DFT results

Crystal	Case	Method	Remark	Reaction energy (from the separated reactants to the separated products) [eV]	Desorption energy of the gaseous product [eV]
amorphous HfO2 surface bearing 6.7 OH groups per nm²	reaction C2H5* + H2O → C2H6O + H* at a full inhibitor layer of iodoethane (bound by EtI → C2H5* + I*; 1.7 per nm²), 1.19 nm² periodic slab model	HSE06-D3(BJ)//r2SCAN+rVV10	r2SCAN+rVV10 missed its lab check on layers' densities and losses; one patch of a glass that a learned potential made; other bonds change too	0.26	0.98